First-principles data

Task: estimate the PBEsol result for polar orthorhombic (Pca21) Hf0.5Zr0.5O2 with Al on 6.25% of the cation sites and Cl on 3.12% of the anion sites (stress-free, one quasi-random Hf15Zr15Al2O62Cl2 cell, uniform polarization reversal with oxygen crossing the cation planes, through Pbcm) (remark: the same calculation in r2SCAN+rVV10 missed its lab check; real films switch at far lower fields).
Answer: intrinsic coercive field from the maximum slope of the switching path, forward 16.2 MV/cm and theoretical intrinsic coercivity from the steepest slope of the polarization-reversal path, backward 16.1 MV/cm

Task: estimate the r2SCAN result for v_Y-mediated Mg_Y diffusion in cubic Y2O3 (Ia-3) (path: the lowest for long-range travel, charge -4) (remark: the pair may not be bound; a rival form or path lies close; not checked against measurements).
Answer: diffusion barrier at -1.5% volume change under isotropic (hydrostatic) strain 2.318 eV, diffusion barrier at +1.5% volume change under isotropic (hydrostatic) strain 2.437 eV, Em at -2% biaxial (001) in-plane strain, most favourable orientation 1.975 eV, Em at +2% biaxial (001) in-plane strain, most favourable orientation 2.222 eV, minimum hopping barrier among orientations at ε = -1% under uniaxial stress σ ∥ [110] 2.331 eV and minimum hopping barrier among orientations at ε = +1% under uniaxial stress σ ∥ [110] 2.380 eV

Task: estimate the PBEsol ΔSCF on r2SCAN+rVV10 geometries result for a Si atom (bonded to O and 3 C) of intact adsorbed SiMe3(OMe) on fluorinated (-111) face of monoclinic-phase HfO2 carrying 18.3 fluorine atoms per square nanometer (surface coverage 0.76 nm⁻²) (remark: not checked against measurements; the surface is metastable, as it has a lower form; a bond of the surface opens).
Answer: core-level Si 2p3/2 binding-energy shift (relative to Si bonded to O and 3 C in gaseous SiMe3(OMe)) 1.71 eV

Q: What does LAK on r2SCAN geometries give for an O atom (bonded to 4 Zn; 3.83 Å from the defect) at interstitial H (charge +1; as a hydroxyl; nearest metals Ga at 2.4 Å, Zn at 2.4 Å, Zn at 2.5 Å, Zn at 2.9 Å and Zn at 3.0 Å) in a-GaZnO (Ga:Zn = 1:2) (remark: such values missed their lab check; a learned potential made the glass; includes a lasting rearrangement of the glass)?
A: The oxygen-17 quadrupolar coupling C_Q is 1.50 MHz.

Task: estimate the r2SCAN ΔSCF on r2SCAN+rVV10 geometries result for an N atom (in C8H20N2Ti; bonded to 2 C and Ti; one of 2 alike) of the adsorbed product of the step O-H* + O-Ti(NEt2)3* → (O)2Ti(NEt2)2* + HNEt2 (earlier: Ti(NEt2)4 binds at O-H and loses NEt2 as HNEt2) on hydroxylated anatase TiO2(001) surface (4.7 terminal OH/nm²) (surface coverage 0.78 nm⁻²) (remark: its lab check passed, but had no case like this; the real surface's full reconstruction is left out; the product may have lower forms).
Answer: N 1s core-level binding energy (CLBE, from the surface's pre-adsorption vacuum level, aligned to one measured peak) 402.98 eV

Q: What does PBE0-D3(BJ)//ωB97X-D3(BJ) give for the gas-phase ligand exchange Si(CH3)3(N(CH3)2) + SiCl(CH3)3 → SiCl(CH3)2(N(CH3)2) + Si(CH3)4 (remark: not checked against measurements)?
A: The enthalpy of reaction at 298 K is -8.7 kJ/mol.

Task: estimate the r2SCAN result for an O atom (bonded to 1 Ga and 3 Zn at 1.85 to 2.11 Å) in a-GaZnO (Ga:Zn = 1:1) (pristine, quenched model 6) (remark: such values missed their lab check; a learned potential made the glass).
Answer: oxygen-17 quadrupolar coupling C_Q 3.02 MHz and quadrupole asymmetry parameter η 0.68

Q: What does r2SCAN + one-dimensional multiphonon theory with HSE06 coupling give for interstitial Pt in α-Al2O3 (R-3c) (net spin 1 μB at charge -1 and 0 μB at charge -2, in a metastable form at charge -1) (remark: one charge is never the lowest (negative U); one vibration describes it poorly; depends on where the coupling is taken; such values missed their lab check badly, and real capture can be far faster)?
A: The direct multiphonon-emission cross section for conduction-band electron capture at 300 K, q = -1 is 2.8e-18 cm².